When HfPd3Al2 [P-3m1] is calculated with r²SCAN, the enthalpy of formation is -0.83 eV atom⁻¹.
We ran HSE on BaPbSr2Hf2S8 [Amm2] and found that its enthalpy of formation is -1.76 eV atom⁻¹.